Calculated properties

compound; space group; method; enthalpy of mixing ΔH_mix from the Pmmm end members PbSn₂HgTe₄ and PbSn₂CdTe₄ [meV atom⁻¹]
HgCdSn₄Pb₂Te₈; No. 69; GGA-PBEsol; -0.511